{"compound": "Na2InHf2O2N3", "space_group": "R-3m", "method": "DFT-HSE06", "computed band gap [eV]": 2.46}